When N at the Σ11 (332)[1-10] symmetric tilt grain boundary in bcc Mo (interstitial, 4.3 solute atoms per nm²) is calculated with r²SCAN, the minimum N–Mo separation is 2.08 Å, the Bader charge of the N solute is -1.52 e and the Δδ_n (normal expansion, relative to clean GB) is 0.13 Å.